Simulation summary

* As vacancy near where Al$_2$O$_3$ meets the cation-terminated (001) face of In$_{0.5}$Ga$_{0.5}$As, depth 2.0 Å in In$_{0.5}$Ga$_{0.5}$As from interface 1, upper cation-terminated In$_{0.5}$Ga$_{0.5}$As(001)/Al$_2$O$_3$ interface: HISS (remark: one site in one model; includes a wider rearrangement of the stack; the same calculation in HSE06 missed its lab check) thermodynamic charge transition level ε(+1/-1) referenced to the In$_{0.5}$Ga$_{0.5}$As valence band maximum 0.83 eV